crystal; symmetry; system; method; remark; total magnetic moment per cell [μB]; largest local spin magnetic moment μ_spin [μB]
In2Ga2Al3P7; R3m; neutral Ga vacancy (site 2 of 2), 42-atom cell; r2SCAN+D3(BJ)-ATM; doubtful: the moment doesn't fit the electron count, so bands are partly filled on this k-mesh; 2.112; 0.376